Computed values

| Formula | Space group | Functional | Distance to the next valence band of its spin [eV] |
|---|---|---|---|
| FeSb(P<sub>2</sub>O<sub>7</sub>)<sub>2</sub> | Pna2<sub>1</sub> | r²SCAN+U | 0.00 |
| Li<sub>2</sub>ReO<sub>3</sub> | R-3c | r2SCAN | 0.00 |
| KVCl2F | P4/mmm | r²SCAN+U | 0.00 |
| TlHgCrF<sub>6</sub> | P312 | r²SCAN+U | 0.05 |
| CsCoNpSe<sub>3</sub> | Cmcm | r²SCAN+rVV10 | 0.00 |
| CmSF | P4/nmm | r2SCAN | 0.00 |
| Rb<sub>3</sub>MnSc<sub>2</sub>S<sub>6</sub> | C2/m | r2SCAN | 0.24 |
| Na<sub>2</sub>Cu<sub>3</sub>(SeO<sub>3</sub>)<sub>4</sub>·4H<sub>2</sub>O | P2<sub>1</sub>/c | r2SCAN | 0.00 |
| CuNi(SO<sub>4</sub>)<sub>2</sub> | P2<sub>1</sub>/c | r²SCAN+U | 0.11 |
| Ge2VF8 | P-1 | r²SCAN+U+rVV10 | 0.16 |
| Sr2LaIrO6 | C2/m | r2SCAN | 0.34 |
| Gd2Ti2O7 | C2/m | r2SCAN | 0.21 |
| CeGdO<sub>2</sub>Te | I4mm | r2SCAN | 1.17 |
| CrMoO<sub>4</sub>F | P4/nmm | r²SCAN+U | 0.26 |
| KCo<sub>2</sub>SbCl<sub>8</sub> | R-3 | r²SCAN+U+rVV10 | 0.07 |
| Ba<sub>2</sub>MnNbO<sub>6</sub> | I4/mmm | r²SCAN+U | 1.03 |